Simulation summary

Calculations on the recoil ejection of F from the surface of HF-modified Ge(100) (1.6 HF nm⁻² added to the bare p(2×2) buckled-dimer surface) (kick along the outward normal to the F atom, which has 1 F-Ge bond to the surface and is outermost, 1.28 nm² cell at 0 K) with r2SCAN molecular dynamics (remark: not checked against measurements) yield an outward kinetic energy left to the F once it has escaped (estimated after a recoil of 5.227 eV) of 0.13 eV and an outward kinetic energy left to the F once it has escaped (estimated after a recoil of 7.097 eV) of 2.10 eV. Calculations on the recoil ejection of F from the surface of clean Mo(100) surface after addition of 2.5 F/nm² (kick along the outward normal to the F atom, which has 2 F-Mo bonds to the surface and is outermost, 0.79 nm² cell at 0 K) with r2SCAN molecular dynamics (remark: not checked against measurements; the fragment may still share charge with the slab where its flight was stopped) yield an outward kinetic energy left to the F once it has escaped (estimated after a recoil of 5.9 eV) of 0.18 eV.